Simulation summary

We ran r²SCAN+rVV10 on the reaction GeH3SiH3(g) + H* → SiH3* + GeH4(g) (exchange with a surface group; the molecule's Si atom gives one of its own H atoms to the leaving group, and takes the surface's) at a surface Si atom on H/Si(001)-(2×1) surface (lateral cell size 2.36 nm²) and found that its length of the new Si-Si bond in the product is 2.33 Å and its length of the new Si-H bond in the product is 1.49 Å.